First-principles data

According to MACE-MPA-0 (machine-learned potential), WTaRh6 (space group P-6m2, no. 187) has a single-crystal elastic constant C44 of 105.8 GPa, a νH of 0.307, a longitudinal sound speed in the polycrystalline material of 5.929 km s⁻¹, a shear sound speed (polycrystalline) of 3.127 km s⁻¹ and a ΘD (elastic) of 426.1 K.
According to PBEsol, Ca2SnF8 (space group C2/m, no. 12) (+2.25% shear deformation between [010] and [001]) (remark: without LO-TO splitting) has a highest phonon wavenumber at q = 0 (without LO–TO splitting) of 604 1/cm.
At the PBEsol level, CuO (space group P42/mmc) shows a lowest zone-center optical phonon frequency (negative if imaginary) of 174.5 1/cm.
According to rev-vdW-DF2, Hf2Se2TeS (space group Pm, no. 6) (remark: doubtful: it includes the strain energy of another functional's geometry) has an energy of mixing ΔE_mix (reference states: HfSeTe and HfSeS, both in space group P3m1) of 9.042 meV atom⁻¹.
According to mBEEF, LaTi5Al4 (space group P4/mmm, no. 123) (remark: doubtful: it includes the strain energy of another functional's geometry) has a formation energy of -0.2 eV atom⁻¹.
At the HSE06 level, HfZr2C3 (space group P3m1, no. 156) (biaxially strained by +1.6% in the (0001) plane) shows a calculated minimum vertical band gap of 0.902 eV, a strain-induced change in total energy of 6.320 meV atom⁻¹ and an average in-plane stress (tensile positive) of 3.840 GPa.
At the r²SCAN+D3(BJ) level, ordered TiS1.25Te0.75 (space group P3m1, no. 156) (under uniaxial strain of -1.2% in the [11-20] direction) shows a cell parameter a of 3.520 Å, a length of lattice vector c of 24.96 Å, a calculated density of 4.588 g/cm3, an average nearest-neighbour interatomic distance of 2.525 Å, a d_min(Te–first shell) of 2.719 Å and a longest Te–X distance (X = first-shell neighbor) of 2.783 Å.
At the r²SCAN level, HfZrMo2 (space group P4/mmm) (on the lattice of HfTaMo2) shows an average nearest-neighbour interatomic distance of 2.825 Å and an average nearest-neighbor distance at the 8-coordinate Zr site of 2.823 Å.
At the r²SCAN level, Mg2Cd3S4Se (space group Imm2, no. 44) (biaxially strained by -0.75% in the (001) plane) shows a lowest zone-center optical phonon frequency (negative if imaginary) of 40.38 1/cm, a mean high-frequency relative permittivity of 4.831 and a long-wavelength refractive index n∞ averaged over polarisation directions of 2.198.
At the rVV10 level, BeHF (space group I212121) (-3% biaxial strain in the (100) plane, other dimensions held) shows a strain-induced change in total energy of 5.223 meV atom⁻¹ and an average in-plane stress (tensile positive) of -2.296 GPa.
At the HSE06 level, TaMo5Ir2 (space group P-4m2) shows a D(E) averaged from about 0.2 eV below to about 0.2 eV above EF of 0.767 states/eV per atom.
According to PBEsol, KBeAs (space group P-6m2) has a single-crystal elastic constant C13 of 7.10 GPa, a single-crystal elastic constant C33 of 66.86 GPa, a single-crystal elastic constant C44 of 18.17 GPa, a νH of 0.200, a longitudinal sound speed in the polycrystalline material of 5.244 km s⁻¹ and a shear sound speed (polycrystalline) of 3.211 km s⁻¹.
At the MACE-MPA-0 (machine-learned potential) level, Ga4AlNAs4 (space group R3m, no. 160) shows a lowest zone-center optical phonon frequency (negative if imaginary) of 38.37 1/cm.
According to r²SCAN+D3(BJ), NbVS5 (space group P2_1/m, no. 11) has a highest zone-center phonon frequency of the computed cell of 532.4 1/cm and an energy of mixing ΔE_mix (reference states: V2S5 and Nb2S5, both in space group P21/m) of 18.29 meV atom⁻¹.
At the GFN1-xTB (tight binding) level, 27R-SiC (space group R3m, no. 160) (under uniaxial strain of -1% in the [0001] direction) shows a calculated minimum vertical band gap of 3.082 eV. As measured, unstrained SiC (cubic, F-43m) has a smallest direct gap of 6.0 eV (300 K).
According to PBEsol, SrCaPt2Ga4 (space group Amm2, no. 38) has a lowest zone-center optical phonon frequency (negative if imaginary) of 74.90 1/cm, an electron-phonon coupling strength λ of 0.455 and an electronic mean free path ℓ at 300 K of 6.134 nm.
At the PET-MAD-S 1.6+D3(BJ) (machine-learned potential) level, RbYLuF7 (space group Amm2, no. 38) shows a volume per atom of 17 Å³ per atom.
According to r²SCAN-L, TaPd6Al (space group P4/mmm, no. 123) has a volume per atom of 15 Å³ per atom.
At the HSE06 level, Ca6ZrSe8 (space group Fm-3m, no. 225) (biaxially strained by -1.5% in the (001) plane) shows a volume per atom of 27 Å³ per atom.
According to BLYP, LaAgSb2 (space group P4/nmm, no. 129) has a volume per atom of 29 Å³ per atom.
At the PBEsol level, Mn6N (space group P-31m) (-0.8% biaxial strain in the (0001) plane) shows a lowest zone-center optical phonon frequency (negative if imaginary) of 191.1 1/cm.
At the r²SCAN level, Mg3ZnO4 (space group R-3m) (+0.8% uniaxial strain along [1-100]) shows a length of lattice vector c of 29.14 Å, a calculated density of 4.462 g/cm3, an average nearest-neighbour interatomic distance of 2.099 Å, a d_min(Zn–first shell) of 2.132 Å, a longest Zn–X distance (X = first-shell neighbor) of 2.151 Å and a mean transverse normal strain of -0.167 %.
According to rVV10, Al2HfN2 (space group R-3m) has a lowest zone-center optical phonon frequency (negative if imaginary) of 169.4 1/cm.
At the HSE06 level, Ti2RuNiAl2 (space group P-6m2, no. 187) shows a calculated band-gap energy of 0.0 eV.
At the r²SCAN level, Ca2NI (space group P63/mmc) (at 0.5 GPa) shows a volume per atom of 23 Å³ per atom.
At the PBEsol+D3 level, CaMgBiCl (space group R-3m, no. 166) shows a single-crystal elastic constant C13 of 28.12 GPa, a single-crystal elastic constant C33 of 73.66 GPa, a single-crystal elastic constant C44 of 28.79 GPa and a νH of 0.279.
At the HSE06 level, KNa2TlBrCl3 (space group Pm) (+3% biaxial strain in the (001) plane) shows a volume per atom of 30 Å³ per atom.
According to PET-OMat-S (machine-learned potential), Cd2Si2AsN3 (space group C2, no. 5) (remark: doubtful: it relaxed to a cell whose proportions differ from the given one's by over 8%) has a K0 of 71 GPa.
According to PBEsol, Li3SeO4F (space group P-43m, no. 215) has a formation energy of -1.7 eV atom⁻¹.
At the MACE-MPA-0 (machine-learned potential) level, Na2CdZn3AlGaSe8 (space group P1, no. 1) shows a volume per atom of 26 Å³ per atom.
At the PBEsol level, CaRh2ZnSi (space group I4mm, no. 107) (external pressure of 5 GPa) (remark: without LO-TO splitting) shows a highest phonon wavenumber at q = 0 (without LO–TO splitting) of 406 1/cm.
According to PBEsol, WPd3 (space group I4/mmm, no. 139) (external pressure of 2.5 GPa) (remark: without LO-TO splitting) has a highest phonon wavenumber at q = 0 (without LO–TO splitting) of 234 1/cm.